Computed values

(010)-oriented triclinic BH₃Na surface (No. 2), 12.7 Å thick film
functional: r2SCAN
slab thickness between the outermost nuclei: 10.83 Å
shortest nearest-neighbor distance: 1.234 Å

orthorhombic Bi₂Ca₃HNa (No. 71)
functional: PET-OMat-S (machine-learned potential)
atomic volume: 27.2 Å3/atom